We ran PBEsol ΔSCF on HSE06 geometries on a Si atom (bonded to 3 O at 1.58 to 1.60 Å and 1 F at 1.68 Å; bonded to the added F; 2.0 Å into the amorphous SiO2 from the interface at the Ga face (0001) of GaN) at an O vacancy with added F (charge 0; spin moment 1 μB; 1.0 Å into the amorphous SiO2 from the interface at the Ga face (0001) of GaN) in a stack of SiO2 on the polar faces of GaN (remark: atoms' shifts narrowly missed their lab check; one small model of the interface; the frozen core made Si's shifts 12% too large in test molecules) and found that its Si 2p initial-state shift referenced to the same atom without the defect is 0.74 eV and its ΔEB^final(Si 2p), screening term only, vs. the same atom without the defect is 0.13 eV.
We ran PBEsol ΔSCF on HSE06 geometries on a Si atom (bonded to 3 Si at 2.32 to 2.36 Å and 1 Ge at 2.39 Å; 3.8 Å from the defect's centre; 7.8 Å into the Si0.75Ge0.25 from the interface) at a Ge vacancy (charge -1; spin moment 1 μB; 7.7 Å into the Si0.75Ge0.25 from the interface) in a stack of SiO2 on Si0.75Ge0.25(001) pseudomorphic to Si (remark: atoms' shifts narrowly missed their lab check; one small model of the interface; the alloy is an ordered stand-in; the frozen core made Si's shifts 12% too large in test molecules) and found that its Si 2p initial-state shift referenced to the same atom without the defect is -0.46 eV and its ΔEB^final(Si 2p), screening term only, vs. the same atom without the defect is -0.03 eV.
When a Si atom (bonded to 3 N at 1.60 to 1.68 Å; 2.1 Å from the defect's centre; 6.6 Å into the amorphous Si3N4 from the interface) at an N vacancy (charge 0; spin moment 1 μB; 6.2 Å into the amorphous Si3N4 from the interface) in a stack of SiO2 film on Si3N4 is calculated with PBEsol ΔSCF on HSE06 geometries (remark: atoms' shifts narrowly missed their lab check; one small model of the interface; the frozen core made Si's shifts 12% too large in test molecules), the Si 2p initial-state shift referenced to the same atom without the defect is -0.39 eV and the ΔEB^final(Si 2p), screening term only, vs. the same atom without the defect is -0.13 eV.